Computed values

formula & symmetry & case & theory & remark & dissolution energy neglecting zero-point vibrations [eV] & E_sol incl. r2SCAN ZPE [eV] \\
\hline
orthorhombic TiSi2 & Cmcm & V_Si–N complex, energetically most favorable Si site, N adjacent to 3 Si and 2 Ti, including the cost of creating the vacancy, relative to gas-phase N2 and elemental Si & r2SCAN+rVV10 on rescaled r2SCAN geometries & not checked against measurements & 1.23 & 1.26 \\